| compound | system | method | remark | core-level Ga 2p3/2 binding energy (from the vacuum level of the adsorbate-free surface, calibrated to one measured line) [eV] |
|---|---|---|---|---|
| clean β-Ga₂O₃(010) surface | surface Ga atom (bonded to 5 O; 1.7 Å below the adsorbate-free surface's top heavy atom) beside reacted TaCl5 (split into Cl4Ta (on Ga and O) and Cl (on Ga)), adsorbate coverage of 0.73 per nm² | r2SCAN ΔSCF on r2SCAN+rVV10 geometries | its lab check passed, but had no case like this; the surface is metastable, as it has a lower form; its calibration, in a metal, may not carry over; other products may be lower | 1123.53 |
| bare GaN(10-10) | surface Ga atom (bonded to 3 N, and to Cl of the adsorbate; level with the adsorbate-free surface's top heavy atom; one of 2 alike) beside intact adsorbed ZrCl4, coverage 1.01 per nm² | PBEsol ΔSCF on r2SCAN+rVV10 geometries | its lab check passed, but had no case like this; its calibration, in a metal, may not carry over | 1121.83 |